Computed values

Compound & Space group & Functional & Result \\
\hline
AgAuBi & P4/nmm, #129 & DFT (r2SCAN) & N(E$_F$) including spin-orbit coupling 0.35 per eV per atom \\
C$_{18}$H$_{12}$N$_6$NiS$_4$ & P$\bar{1}$, #2 & r2SCAN+rVV10 & mean Bader atomic volume of nickel 14.1 Å3; mean Bader atomic volume of carbon 10.5 Å3; mean Bader atomic volume of nitrogen 19.2 Å3; mean Bader atomic volume of hydrogen 5.2 Å3; mean Bader atomic volume of sulfur 26.7 Å3 \\
Ba$_3$SnTeS$_4$ & Cmcm, #63 & r2SCAN + spin-orbit coupling & valence-band spin splitting 0.00 meV; spin-splitting parameter α of the valence band 0.00 eV Å; conduction band spin-splitting energy 0.00 meV; spin-splitting strength α in the conduction band 0.00 eV Å \\
Fe$_2$RuIr$_9$ & P4/mmm, #123 & DFT (r2SCAN) & absolute value of the spin moment μ$_S$ at the Fe site (SOC included) 3.25 μ_B \\
CsZnGaAs$_2$ & C2/m, #12 & r2SCAN+rVV10 & Ga 4p orbital occupancy per atom 1.9; As 4s orbital occupancy per atom 1.6; band center ε_4s − E$_{VBM}$ of occupied As states -10.57 eV; As 4p orbital occupancy per atom 4.2; band center ε_4p − E$_{VBM}$ of occupied As states -2.56 eV \\
Fe$_2$NbSn & Fm$\bar{3}$m, #225 & DFT (r2SCAN) & C$_{abs}$/V of a small sphere in water (400–700 nm) 10 μm²/μm³; C$_{abs}$/V of a small sphere in water (700–1350 nm) 4.3 μm²/μm³ \\
LiBa$_5$GaN$_3$F$_5$ & Pnma, #62 & DFT (r2SCAN) & energy separation ΔE to the next valence band 0.00 eV \\
TiCoRhZn & F-43m & DFT (r2SCAN) & Zn 3d orbital occupancy per atom 9.9; occupied Zn 3d band center relative to the Fermi level -7.11 eV \\
Cu$_3$MoO$_3$F$_3$ & R3, #146 & DFT (r2SCAN) & electron DOS effective mass 1.4 m_0; effective density of states in the conduction band at 300 K 4.3e+19 cm⁻³; CB1–CB2 separation 0.39 eV; effective mass of a hole (m*$_h$) 20 m_0; valence band DOS mass 21 m_0; N$_v$ at 300 K 2.4e+21 cm⁻³ \\
RaMnI$_4$ & I4$_1$/amd, #141 & r2SCAN+U+rVV10 & calculated minimum direct energy gap 3.95 eV; calculated energy gap including spin-orbit interaction 3.69 eV \\
Sc$_2$Ga$_3$Si$_2$ & C2/m, #12 & DFT (r2SCAN) & imaginary part of the dielectric constant due to interband transitions at 3 eV 21; imaginary part of the dielectric constant due to interband transitions at 5 eV 10 \\
Mg$_4$In$_5$Bi$_2$ & P$\bar{1}$, #2 & DFT (r2SCAN) & Bi 6p orbital occupancy per atom 3.6; occupied Bi 6p band center relative to the Fermi level -2.56 eV \\
CoPt(NH$_3$)$_4$(C$_2$O$_4$)$_2$·4H$_2$O & I222, #23 & r2SCAN+U+rVV10 & Pt 5d orbital occupancy per atom 8.6; band center ε_5d − E$_{VBM}$ of occupied Pt states -0.88 eV; C 2p orbital occupancy per atom 1.9; band center ε_2p − E$_{VBM}$ of occupied C states -6.73 eV; O 2p orbital occupancy per atom 4.8; band center ε_2p − E$_{VBM}$ of occupied O states -4.03 eV \\
MnSnRuO$_6$ & P4$_2$nm, #102 & r2SCAN+U & B/G 2.00; compressional wave velocity 7.46 km/s; shear-wave speed c$_s$ 4.08 km/s; v$_m$ 4.55 km/s; Debye temperature θ$_D$ 615 K; minimum lattice thermal conductivity 1.8 W/(m K) \\
KTlHg$_2$Cl$_8$ & P$\bar{1}$, #2 & r2SCAN+rVV10 & closest Hg–Cl contact distance 2.35 angstrom; closest Tl–Cl contact distance 2.48 angstrom; closest K–Cl contact distance 3.01 angstrom \\
KPbYBr$_6$ & P$\bar{3}$1c, #163 & r2SCAN+rVV10 & m$_n$* parallel to the (001) plane 7.2 m_0; effective electron mass in the c direction 6.8 m_0 \\
Cs$_2$RhAgH$_6$ & P$\bar{3}$m1, #164 & r2SCAN shifted to the HSE06 gap & absorption threshold for vertical transitions at α = 1 μm⁻¹ 3.84 eV; calculated onset energy in excess of the band gap E$_g$ 0.12 eV; absorption threshold for vertical transitions at α = 10 μm⁻¹ 3.88 eV; direct-transition absorption coefficient α(589 nm) 0.00 per μm; η$_{max}$ of an ideal 0.5 μm thick solar cell (direct transitions only) 0.2 % \\
Ti$_2$CoPt & P4/mmm, #123 & DFT (r2SCAN) & D(E$_F$) 0.61 per eV per atom \\
Ba$_2$MgAg$_3$Sb$_4$ & P$\bar{4}$m2, #115 & r2SCAN+rVV10 & mean Bader atomic volume of barium 28.2 Å3; mean Bader atomic volume of magnesium 7.6 Å3; mean Bader atomic volume of silver 23.0 Å3; mean Bader atomic volume of antimony 35.1 Å3 \\
Ir$_2$CuGa & Fm$\bar{3}$m, #225 & DFT (r2SCAN) & Fermi-level DOS projected onto Ir 5d orbitals (per eV per Ir atom) 1.27; Fermi-level DOS projected onto Cu 3d orbitals (per eV per Cu atom) 0.77; Fermi-level DOS projected onto Ga 4s orbitals (per eV per Ga atom) 0.023; Fermi-level DOS projected onto Ga 4p orbitals (per eV per Ga atom) 0.12 \\
Mg$_3$HfZn$_4$ & I4/mmm, #139 & DFT (r2SCAN) & L* value 81; CIE 1976 a* coordinate 0.00; colour coordinate b* 2; CIELAB chroma C* 2 \\
AgNiS$_2$ & R$\bar{3}$m, #166 & DFT (r2SCAN) & imaginary part of the dielectric constant due to interband transitions at 3 eV 7.8; imaginary part of the dielectric constant due to interband transitions at 5 eV 6.4 \\
Th2Co2Au & Cmmm & DFT (r2SCAN) & closest Co–Au contact distance 2.64 angstrom; closest Th–Co contact distance 2.73 angstrom \\
Mg$_7$Zn$_2$In$_2$ & C2/m, #12 & DFT (r2SCAN) & Fermi-level DOS projected onto Zn 3d orbitals (per eV per Zn atom) 0.007; Fermi-level DOS projected onto In 5s orbitals (per eV per In atom) 0.11; Fermi-level DOS projected onto In 5p orbitals (per eV per In atom) 0.50 \\
Hf$_6$AuSn$_2$ & P$\bar{6}$2m, #189 & DFT (r2SCAN) & Sn 5p orbital occupancy per atom 3.0; occupied Sn 5p band center relative to the Fermi level -2.98 eV \\
Ru$_2$ZrSn & P4/mmm, #123 & DFT (r2SCAN) & C$_{abs}$/V of a small sphere in water (400–700 nm) 7.3 μm²/μm³; C$_{abs}$/V of a small sphere in water (700–1350 nm) 3.8 μm²/μm³ \\
Rb2PaF7 & C2/c & r2SCAN shifted to the HSE06 gap & refractive index at 589 nm at 6° to the c axis 1.54; refractive index along the b axis at 589 nm 1.57; refractive index at 589 nm nearly normal to the bc plane 1.58 \\
NiRh$_4$Ir & C2/c, #15 & r2SCAN + spin-orbit coupling & MAE per unit volume 0.57 MJ/m³; anisotropy energy E$_{ani}$ 0.095 meV per magnetic atom; magnetic anisotropy field H$_K$ 4.0 T; dimensionless magnetic hardness (κ) 2.38; upper limit of the energy product 25 kJ/m³; spin part of the magnetisation 0.35 T \\
Sr$_2$ZnInN & P2$_1$/m, #11 & r2SCAN+rVV10 & second-order elastic constant C$_{44}$ 18.7 GPa; second-order elastic constant C$_{55}$ 16.2 GPa; second-order elastic constant C$_{66}$ 22.7 GPa; second-order elastic constant C$_{15}$ -2.4 GPa; second-order elastic constant C$_{25}$ -1.6 GPa; second-order elastic constant C$_{35}$ 9.5 GPa \\
Na$_2$BaCeCl$_8$ & P2/m, #10 & r2SCAN+rVV10 & avg. Bader charge (Na) 0.90 e; avg. Bader charge (Ba) 1.61 e; avg. Bader charge (Ce) 2.24 e; avg. Bader charge (Cl) -0.71 e \\
KMnF3 & I4/mcm & r2SCAN+U & mean Mn spin moment together with the spin it induces in its surroundings 5 μ_B \\
Ru$_2$FeGa & P4/mmm, #123 & DFT (r2SCAN) & Fermi-level DOS projected onto Ru 4d orbitals (per eV per Ru atom) 1.15; Fermi-level DOS projected onto Fe 3d orbitals (per eV per Fe atom) 0.49; Fermi-level DOS projected onto Ga 4s orbitals (per eV per Ga atom) 0.027; Fermi-level DOS projected onto Ga 4p orbitals (per eV per Ga atom) 0.10 \\